Calculated properties

* InGaZnO₄ (amorphous, quench rate = 3 K/ps), O atom (neighbours Ga at 1.83 Å (which has 5 O), Zn at 2.03 Å (4 O), In at 2.14 Å (6 O), In at 2.25 Å (5 O); 3.19 Å from the defect) at an O vacancy (charge 0; the missing O was bonded to 2 In and 1 Ga; nearest metals Ga at 1.6 Å, In at 1.8 Å, In at 2.4 Å, Ga at 3.3 Å and Zn at 3.4 Å), 1 eV smearing, energy calibration from the experimental ZnO peak position: r2SCAN with half a core hole (remark: not checked against measurements; a learned potential made the glass) peak cross-section of the O K-edge absorption (1st of 2 peaks) 1.14 Mb, peak cross-section of the O K-edge absorption (2nd of 2 peaks) 0.94 Mb